DFT results

a single N atom with free-standing graphene containing one Stone-Wales defect was studied in HSE06-D3(BJ) on r2SCAN+rVV10 geometries (remark: r2SCAN+rVV10 missed the one such barrier measured; bonds of the sheet break open; only between two bound sites, not for getting free; leaving the opening costs more; partly strain, at r2SCAN+rVV10's lattice constant), where its barrier to pass through the sheet from its deepest site equals 2.37 eV.